Calculated properties

| compound | symmetry | functional | remark | calculated lowest direct bandgap [eV] |
|---|---|---|---|---|
| Au$_2$SrGeO$_4$ | I222, orthorhombic | PBEsol | - | 1.152 |
| GeGaSbSe | P3m1 | BLYP+D3 | doubtful: it relaxed to a cell whose proportions differ from the given one's by over 8% | 0.729 |